amorphous InGaZnO4 (cooled at 270 K/ps), O atom (bonded to 1 In, 1 Ga and 2 Zn; to 2 In, 1 Ga and 1 Zn without the defect; 3.74 Å from the defect) at interstitial H (charge -1; as a hydroxyl; nearest metals Ga at 2.5 Å, Zn at 2.6 Å, Zn at 2.7 Å, In at 2.7 Å and Zn at 2.8 Å) by r²SCAN (remark: such values missed their lab check; a learned potential made the glass; it may ionize in a larger cell; metals trap two of the electrons, and in HSE06 such forms are almost never as stable as charge +1; includes a lasting rearrangement of the glass) → nuclear quadrupole coupling constant C_Q of ¹⁷O -2.97 MHz, asymmetry parameter η of the electric field gradient tensor 0.85